| Formula | Symmetry | Method | Remark | Energy of mixing from AgGe2P3 and AgGe2As3 in the Cc structure [meV/atom] |
|---|---|---|---|---|
| ordered AgGe₂As₁.₅P₁.₅ | P1, No. 1 | MS0 | doubtful: it includes the strain energy of another functional's geometry | 17.55 |